Formula  Space group  Theory  Result
hexagonal Ti₆ZnSn  No. 187  r2SCAN  net magnetization 0.01 μ_B/atom
rhombohedral GdCuO₂  No. 166  r²SCAN+U  highest zone-centre vibrational wavenumber excluding the longitudinal-optical (LO) shift 659 cm-1; relative contribution of the strongest band to the total infrared intensity 63 %; maximum IR mode intensity 1349 km/mol per formula unit; ΣI_IR/V (all modes) 33.62 km/mol per Å³; strongest IR peak wavenumber 298 cm-1